With DFT (PBE), we obtain for Pb2GaNbO6 (space group No. 38) a CBM effective mass of 2.23 m0.
With DFT (PBE), we obtain for Ba3Mn4Si16 (space group I4/mmm) a maximum atom-resolved spin moment of 1.650 μ_B.
When unstrained SiC (cubic, F-43m) is measured, the smallest direct gap is 6.0 eV (300 K). With HSE06 hybrid DFT, we obtain for 2H-SiC (space group P63mc) (+2% biaxial strain in the (0001) plane) a theoretical direct gap E_g,dir of 4.822 eV.
Calculations on RuPtCu2Al8 (space group No. 21) (-1.5% (001) biaxial strain) with DFT-LDA yield a N(E) within ~0.4 eV of E_F of 0.407 states/eV per atom, an E(ε) − E(0) of 4.514 meV atom⁻¹ and a half-trace of the in-plane stress tensor (compression negative) of -3.705 GPa.
Calculations on α-titanium with GFN1-xTB (tight binding) yield a total energy with respect to the body-centered cubic phase of -135.5 meV atom⁻¹.
Calculations on AlB5P6 (space group No. 189) (pressurized to 6 GPa) with PBE+D3(BJ) yield a volume change of -12.89 %.
With DFT (PBE), we obtain for VIrSn (space group No. 14) a formation energy per atom of -0.12 eV per atom.
Calculations on MgSiO3 (magnesium metasilicate) (space group No. 155) with DFT (PBE) (remark: doubtful) yield a hole conductivity effective mass (directional harmonic mean) of 2.652 m0.
Calculations on SnSi4C5 (space group R3m) (+1.5% biaxial strain in the (10-10) plane) with GFN1-xTB (tight binding) yield a hole conductivity effective mass (directional harmonic mean) of 1.130 m0, an E(ε) − E(0) of 6.969 meV atom⁻¹ and a half-trace of the in-plane stress tensor (compression negative) of 6.242 GPa.
Calculations on Ca2AuAs (space group No. 225) (-3% (110) biaxial strain) with DFT (PBEsol) yield a minimum optical phonon frequency ω_min at the Γ point (imaginary modes negative) of 57.16 1/cm.
With DFT (PBE), we obtain for CoCu (space group No. 187) (-0.8% (10-10) biaxial strain) a total magnetic moment per atom of 0.78 Bohr magnetons per atom.
With WC, we obtain for AgIn2 (space group No. 139) (pressurized to 0.5 GPa) a N(E) within ~0.2 eV of E_F of 0.433 states/eV per atom and an average Fermi velocity of 11.50 10⁵ m/s.
Calculations on InB7N8 (space group No. 44) with rev-vdW-DF2 yield a volume per atom of 10.2 Å³/atom.
With DFT (PBEsol), we obtain for KCuMoN2 (space group P-4m2) a volume per atom of 16.2 Å³/atom.
With PET-OMAD-S (machine-learned potential), we obtain for La3Ag3Si2Ge (space group No. 174) a volume per atom of 21.9 Å³/atom.
With DFT (PBE), we obtain for TiCoNiSi6 (space group P3m1) a N(E) within ~0.2 eV of E_F of 0.260 states/eV per atom.